harmonic transition-state theory on r2SCAN+rVV10//rev-vdW-DF2 run on reaction MoHCp2* → MoH(Cp)* + (Cp)* on Mo(111) (remark: the same calculation in rev-vdW-DF2 missed its lab check on barriers) finished: log10 of the backward rate constant in s⁻¹ (300 °C, per site at unit coverages) = 4.6